DFT results

Compound, Symmetry, Case, Functional, Remark, Result, expt.
Na3LiTi4Ir4Sn4, P-43m, -, SCAN+rVV10, doubtful: it includes the strain energy of another functional's geometry, formation energy referenced to the F-43m phases of LiTiIrSn and NaTiIrSn 6.521 meV atom⁻¹, -
Rb2AgBr3Cl, #38, -, PET-OMat-S (machine-learned potential), -, ΔH_f -1.32 eV/atom, -
Zr2PdNiCu2Ga2, #115, -, DFT (PBEsol), -, D(E) averaged from about 0.4 eV below to about 0.4 eV above E_F 0.417 states/eV per atom, -
Pt2SSe3, -, "neutral Pt-on-Se antisite (site 1 of 2) in a sheet, 24-atom cell", TM, doubtful, VBM depth below vacuum 5.84 eV, -
LaYMn2Al6, #225, -, hybrid DFT (HSE06), -, D(E) averaged from about 0.4 eV below to about 0.4 eV above E_F 0.253 states/eV per atom, -
HfCo2Al5, I4/mmm, -, PET-OMat-S (machine-learned potential), -, stiffness matrix element C44 95.36 GPa; Voigt-Reuss-Hill Poisson ratio ν_VRH 0.202; polycrystalline longitudinal sound velocity 6.364 km/s; aggregate shear-wave velocity V_S 3.889 km/s; Debye temperature (elastic) 525.3 K, -
BaMgCu, #129, "(100) surface, slab thickness = 4.3 Å", DFT (PBEsol), -, work function 2.53 eV, -
La3Al2Sn2, #71, -, HSEsol, -, calculated band gap E_g 0.00 eV, -
V2Pd, #129, "(100) surface, slab thickness = 4.4 Å", DFT (PBEsol), -, work function 4.19 eV, -
Cu3AsSe4, #31, "(110) surface, slab thickness = 10.1 Å", hybrid DFT (HSE06), -, D(E) averaged from about 0.2 eV below to about 0.2 eV above E_F 0.368 states/eV per atom, -
Hf6Re2WPt3, #65, -, hybrid DFT (HSE06), -, D(E) averaged from about 0.4 eV below to about 0.4 eV above E_F 0.364 states/eV per atom; formation energy referenced to the P4/mmm phases of Hf2RePt and Hf2WPt -0.884 meV atom⁻¹, -
PdAgZn2, #225, "(110) surface, slab thickness = 10.8 Å", DFT (r2SCAN), -, surface formation energy 1.13 J m⁻², -
AgAlO2 (silver aluminate), #194, "(10-10) surface, slab thickness = 7.5 Å", HISS, -, VBM depth below vacuum 6.22 eV, -
SrMo6Se8, #148, "Cl substitutional on Se (3-fold site), 1 of 16 replaced", hybrid DFT (HSE06), -, D(E) averaged from about 0.4 eV below to about 0.4 eV above E_F 0.285 states/eV per atom, -
WCoPt2, #63, -, DFT (LDA), -, total magnetic moment per atom 0.13 μ_B/atom, -
YIrBi, P31m, "neutral Bi vacancy, 27-atom cell, from the pure elements", DFT (r2SCAN), -, ΔE_f 1.94 eV, -
SrRh6Sb3As, #187, "Ni substitutional on Rh (11-fold site), 1 of 18 replaced", r²SCAN+rVV10, -, energy of substitution 0.82 eV, -
TaPd2, I4/mmm, "(001) surface, 4.2 Å film", HSEsol, -, work function 5.08 eV, -
Sc6ZrS8, #225, "Cl substitutional on S (6-fold site), 1 of 32 replaced", SCAN+rVV10, -, D(E) averaged from about 0.4 eV below to about 0.4 eV above E_F 0.489 states/eV per atom, -
CuInTe2 (copper indium telluride), #122, -, M06, -, calculated widest DOS gap near the Fermi level E_F 1.342 eV; calculated energy of the lowest unoccupied state relative to the highest occupied state 1.342 eV, band gap = 0.96 eV (approximate)
ZrNi6Sb, #123, -, SevenNet-l3i5 (machine-learned potential), -, mean atomic volume 13.0 Å3/atom, -
LaIr2Al3, #191, "neutral Al-on-Ir antisite defect, 36-atom supercell, referenced to the pure elements", DFT (PBEsol), -, ΔE_f 1.15 eV, -
In6AlSb7, Cm, "Pb substituting for In (site 4 of 6), 1 in 18", DFT (r2SCAN), -, lattice constant a 7.986 Å; b 4.607 Å; lattice constant c 26.56 Å; average distance from the dopant site to its 4 nearest neighbors 2.970 Å; change in average atomic volume 1.129 %, -
Y2ZrPd9, #123, "neutral H at an interstitial site, 24-atom supercell, referenced to the pure elements", PET-OMAD-S (machine-learned potential), -, ΔE_f -0.37 eV, -